DFT results

Formula & Symmetry & Theory & ε″ (interband, 0.5 eV) & ε″ (interband, 0.75 eV) & ε″ (interband, 1 eV) & ε″ (interband, 1.25 eV) & ε″ (interband, 1.5 eV) & ε″ (interband, 2 eV) \\
\hline
rhombohedral NiIrTe$_{6}$ & R$\bar{3}$ & r2SCAN & 67 & 65 & 59 & 40 & 34 & 25 \\